Simulation summary

rev-vdW-DF2//r2SCAN+rVV10 run on Si2Cl6/monolayer WSe2, freestanding, coverage 0.66 per nm², intact (remark: not checked against measurements) finished: E_slab+ads − E_slab − E_ads,free = -0.44 eV
LC-ωPBE-D3(BJ)/SMD//B3LYP-D4 run on the aqueous cleavage of the Si-O bond of SiF3-OHf(OH)3 (a cluster model of a silicate of Hf) by HF2⁻, 3 further explicit waters, etchant at 1 mol/L, associative path (remark: this method missed its lab check; includes the metal's uptake of water; the metal may hold too few waters; forms with a further bridge, which can be much lower, were left out) finished: Gibbs free energy of the third intermediate (adduct) relative to the separated reactants at 25 °C = -85.7 kJ mol⁻¹, ΔG(isolated reactants → Si–O cleavage TS4) at 25 °C = -27.2 kJ mol⁻¹, ΔG(separated reactants → product complex) at 25 °C = -77.2 kJ mol⁻¹
r2SCAN ΔSCF on r2SCAN+rVV10 geometries run on amorphous InGaZnO4 with 6.9 OH groups/nm², N atom (in C5H14NOSn; bonded to 2 C and Sn, and to Ga of the surface) of the adsorbed product of the step O-Sn(iPr)(NMe2)2* + H2O → O-Sn(iPr)(NMe2)(OH)* + HNMe2 (earlier: Sn(iPr)(NMe2)3 binds at O-H and loses NMe2 as HNMe2), coverage 0.86 per nm² (remark: its lab check passed, but had no case like this; one small patch, and a learned potential made the glass; the surface is metastable, as it has a lower form; the product may have lower forms) finished: E_B(N 1s) (adsorbate-free surface E_vac = 0, calibrated to one experimental line) = 403.73 eV
LAK ΔSCF on r2SCAN geometries run on o-phase Hf0.5Zr0.5O2 MIM stack (TiN(111) electrodes, O excess of 5.6 atoms nm⁻²), Ti atom (bonded to 4 N at 2.08 to 2.12 Å and 2 O at 2.17 to 2.41 Å; bonded to the added N; in the electrode's outer plane that the polarization points away from) at N on O's site (1.3 Å outside the electrode's outer plane that the polarization points away from) in a stack (remark: atoms' shifts narrowly missed their lab check; one small model of the interface; the oxide has a head-to-head domain wall) finished: change in the same atom's Ti 2p binding energy on introducing the defect = 0.02 eV
harmonic transition-state theory on optB88-vdW//rev-vdW-DF2 run on reaction Ti(N(CH3)2)2Cl2* + SiCl3* → Ti(N(CH3)2)2Cl* + SiCl4* on Si-terminated C49-TiSi2(021) (axes a < c < b) (remark: the same calculation in rev-vdW-DF2 missed its lab check on barriers; further bonds break past the saddle) finished: log₁₀(k_1/s⁻¹), forward step, per site with θ = 1 for each adsorbed reactant, T = 200 °C = 1.0, log₁₀(k_1/s⁻¹), forward step, per site with θ = 1 for each adsorbed reactant, T = 300 °C = 3.2, log₁₀(k_1/s⁻¹), forward step, per site with θ = 1 for each adsorbed reactant, T = 400 °C = 4.7, lg(k_rev/s⁻¹) at 300 °C, site-normalised, unit coverages = 10.0
r2SCAN+rVV10//rev-vdW-DF2 run on reaction AlH(acac)* → Al(acac)* + H* on Al/Cu-terminated η2-CuAl(001) (axes b < c < a), acac: acetylacetonate (remark: the same calculation in rev-vdW-DF2 missed its lab check) finished: activation barrier relative to the adsorbed reactant = 1.17 eV
RPBE//rev-vdW-DF2 run on decomposition of chemisorbed OH into hydrogen and oxygen adatoms on Ru(10-15) pre-covered with 8.9 oxygen atoms per nm², 1.35 nm² cell (remark: not checked against measurements; the layer rearranges into a higher form than its reference, and a lower one may exist; the search may have missed a lower arrangement of the layer) finished: reaction energy for separately adsorbed reactants and products = 0.81 eV
rev-vdW-DF2 run on H-saturated Si(100)-2×1 (two H per dimer, one on each Si), band of the Si-H stretch of SiH bonded to three Si (3 modes per cell) at the reacting site before the step Si-H* + CoCp2 → Si-C5H5* + CoH(C5H5), 1.2 nm² cell (remark: not checked against measurements) finished: infrared intensity per cell for polarization perpendicular to the surface = 52 km/mol
harmonic transition-state theory on rev-vdW-DF2 run on H2O2* dissociation to 2 OH* on the Mo(110) surface covered with 4.5 N(CH3)2 per nm², 1.12 nm² cell (remark: this method missed its lab check on clean surfaces' barriers; the layer rearranges into a higher form than its reference, and a lower one may exist; only an estimate, as no saddle converged) finished: log10(k_f/s⁻¹) at 200 °C = 13.0, log10(k_f/s⁻¹) at 300 °C = 13.1, log10(k_f/s⁻¹) at 400 °C = 13.1, lg(k_rev/s⁻¹) at 300 °C, site-normalised, unit coverages = -30.3
DFT-r2SCAN run on Co atom dissolved interstitially in amorphous Hf2Si2O5N2, charge +2, mean over cells (remark: not checked against measurements; a learned potential made the glass) finished: energy barrier to migrate 10 Å from the most stable site = 2.32 eV
r2SCAN+rVV10 run on W(110)-(2×1)-O (θ = 1/2, 3-fold hollow sites), O atom (in ClMoO2; bonded to Mo, and to W of the surface) of reacted MoO2Cl2 (split into ClMoO2 (on W) and Cl (on W)), coverage 0.88 per nm² (remark: other products may be lower) finished: O–Mo bond length = 1.72 angstrom, adsorbate–surface O–W bond length = 2.23 angstrom, z − z(top heavy atom of the adsorbate-free surface) = 1.2 angstrom
DFT-r2SCAN run on Si-substituted GaAlAs2 (P-4m2, 6.25% of Al atoms replaced, dopant density 6.8×10²⁰ cm⁻³), ordered alloy, periodic array of neutral dopants, at the undoped r2SCAN lattice, no spin-orbit coupling (remark: the same calculation in HSE06 missed its lab check) finished: c-axis optical effective mass of the undoped host at the same electron density in the rigid-band approximation = 0.387 mₑ, m_opt,⊥c (undoped host, RBA, matched electron concentration) = 0.306 mₑ